DFT results

dissociation of adsorbed CH$_{3}$ into adsorbed CH$_{2}$ and H on Rh(211) with 7.5 preadsorbed CH$_{3}$ per nm², supercell area of 1.07 nm² / r²SCAN+rVV10//rev-vdW-DF2 (remark: the same calculation in rev-vdW-DF2 missed its lab check on clean surfaces' barriers; the layer rearranges into a higher form than its reference, and a lower one may exist; the slab's lower magnetic state isn't used) / barrier height from the adsorbed reactant to the transition state: 0.30 eV / transition-state energy relative to that on the clean surface, both referenced to the gas phase: 1.03 eV
Al(C$_{2}$H$_{5}$)I$_{2}$* → Al(C$_{2}$H$_{5}$)I* + I* step on a η2-CuAl(001) slab with Al/Cu termination, Miller indices referred to axes b < c < a / r²SCAN+rVV10//rev-vdW-DF2 (remark: the same calculation in rev-vdW-DF2 missed its lab check) / barrier height from the adsorbed reactant to the transition state: 0.35 eV / TS energy vs. gas-phase reactant: -2.08 eV
CH$_{3}$CH$_{2}$OH* → CH$_{3}$CHOH* + H* on Ru(0001) precovered with 1.3 dmpd nm⁻², 1.59 nm² cell, dmpd: 2,4-dimethylpentadienyl / r²SCAN+rVV10//rev-vdW-DF2 (remark: the same calculation in rev-vdW-DF2 missed its lab check on clean surfaces' barriers) / barrier height from the adsorbed reactant to the transition state: 0.69 eV / transition-state energy relative to the separately adsorbed products: 0.97 eV
cyclo[CH(SiH$_{2}$)CHCHCHCH]* → Cp(ads) + SiH$_{2}$* on the Si-terminated (110) surface of Mo$_{5}$Si$_{3}$ / RPBE//rev-vdW-DF2 / barrier height from the adsorbed reactant to the transition state: 0.98 eV
bond scission in Mo(HI)(NH)I* to give Mo(NH)I* and HI* on a β-Mo$_{2}$N(001) slab terminated by Mo and N atoms / r²SCAN+rVV10//rev-vdW-DF2 (remark: the same calculation in rev-vdW-DF2 missed its lab check; the program warned about an electronic state) / barrier height from the adsorbed reactant to the transition state: 0.05 eV
reaction cyclo[CH(Si)CHCHCHCH]* → (Cp)* + Si* on Co/Si-terminated CoSi2(110) / r²SCAN+rVV10//rev-vdW-DF2 (remark: the same calculation in rev-vdW-DF2 missed its lab check) / barrier height from the adsorbed reactant to the transition state: 0.84 eV
CoH(PF$_{3}$)$_{4}$* → CoH(PF$_{3}$)$_{3}$* + PF$_{3}$* on Co/Si-terminated CoSi(100) with 15.4 Si/nm² preadsorbed, supercell area of 1.56 nm² / r²SCAN+rVV10//rev-vdW-DF2 (remark: the same calculation in rev-vdW-DF2 missed its lab check on clean surfaces' barriers; the layer is metastable; a lower path, on which other bonds change too, may exist; the slab's lower magnetic state isn't used) / barrier height from the adsorbed reactant to the transition state: 1.76 eV / transition-state energy relative to the separately adsorbed products: 2.19 eV / TS energy vs. gas-phase reactant: 1.05 eV
the reaction Ru(C6H6)(chd)* → Ru(cyclo[CCHCHCHCHCH])(chd)* + H* on Al-terminated RuAl(100) precovered with 16.1 H per nm², 1.61 nm² cell, chd: 1,3-cyclohexadiene / optB88-vdW//rev-vdW-DF2 (remark: the same calculation in rev-vdW-DF2 missed its lab check on clean surfaces' barriers; the barrier may be too high, as the path starts above the reactants' lowest state) / barrier height from the adsorbed reactant to the transition state: 1.26 eV